Q: What does r2SCAN give for Ta3Nb3Sn2 (Pmm2)?
A: The unscreened plasma energy of the conduction electrons is 3.44 eV, the smallest principal Drude plasma energy ħω_p is 3.33 eV, the lowest plasmon energy ħω_pl is 19.29 eV, the total solar absorptance of an opaque surface is 42 %, the VLT (10 nm film) is 19 % and the spectral width of the hyperbolic regime is 0.00 eV.

Q: What does r2SCAN give for Hf2MnRu (Fm-3m)?
A: The unscreened plasma energy of the conduction electrons is 4.12 eV, the lowest plasmon energy ħω_pl is 16.16 eV, the total solar absorptance of an opaque surface is 46 %, the VLT (10 nm film) is 22 % and the mean ε2 over 800–2500 nm (interband only, no Drude term) is 29.

Q: What does r2SCAN give for PdAgZn5 (Imma)?
A: The unscreened plasma energy of the conduction electrons is 5.91 eV, the smallest principal Drude plasma energy ħω_p is 5.10 eV, the lowest plasmon energy ħω_pl is 12.15 eV, the quasi-static Q_LSPR (−ε_1/ε_2) at 633 nm is 0.57, the total solar absorptance of an opaque surface is 28 % and the VLT (10 nm film) is 25 %.

Task: estimate the r2SCAN result for Sc4CoGe8 (Pmm2).
Answer: unscreened plasma energy of the conduction electrons 3.78 eV, smallest principal Drude plasma energy ħω_p 2.22 eV, lowest plasmon energy ħω_pl 16.68 eV, total solar absorptance of an opaque surface 41 %, VLT (10 nm film) 23 % and spectral width of the hyperbolic regime 0.00 eV

Task: estimate the r2SCAN result for WCo2Ni (P4/mmm).
Answer: unscreened plasma energy of the conduction electrons 2.52 eV, smallest principal Drude plasma energy ħω_p 2.39 eV, lowest plasmon energy ħω_pl 17.45 eV, total solar absorptance of an opaque surface 35 %, VLT (10 nm film) 9 % and spectral width of the hyperbolic regime 0.00 eV

Q: What does r2SCAN give for La2Pd5Zn5 (Pmmm)?
A: The unscreened plasma energy of the conduction electrons is 4.58 eV, the smallest principal Drude plasma energy ħω_p is 3.61 eV, the lowest plasmon energy ħω_pl is 11.11 eV, the quasi-static Q_LSPR (−ε_1/ε_2) at 633 nm is 0.59, the total solar absorptance of an opaque surface is 35 % and the VLT (10 nm film) is 40 %.

Task: estimate the r2SCAN result for Ni3Pd3Sn2 (Pmmm).
Answer: unscreened plasma energy of the conduction electrons 1.75 eV, lowest plasmon energy ħω_pl 14.90 eV, quasi-static Q_LSPR (−ε_1/ε_2) at 633 nm 0.43, total solar absorptance of an opaque surface 34 %, VLT (10 nm film) 19 % and spectral width of the hyperbolic regime 0.00 eV

Task: estimate the r2SCAN result for Ba2Au4In3Ge (P-4m2).
Answer: unscreened plasma energy of the conduction electrons 4.05 eV, smallest principal Drude plasma energy ħω_p 2.40 eV, lowest plasmon energy ħω_pl 10.12 eV, quasi-static Q_LSPR (−ε_1/ε_2) at 633 nm 0.76, total solar absorptance of an opaque surface 34 % and VLT (10 nm film) 31 %